First-principles data

formula, space group, system, method, remark, ν_anh(0→1) of the uncoupled mode [cm-1], first overtone ν02 (anharmonic) [cm-1], anharmonic fundamental ν01 after H → D isotopic substitution [cm-1], anharmonicity-corrected H/D isotopic wavenumber ratio, (ν_anh − ν_harm)/ν_harm [%]
monoclinic HfO2, P21/c, "interstitial H next to interstitial O, charge +1, at a 3-fold site of O, C1 symmetry, local vibrational mode: the highest of 4, mainly a stretch of O-H", r²SCAN, the neighbours' giving way would lower it by roughly 2%, 3328, 6448, 2461, 1.353, -5.6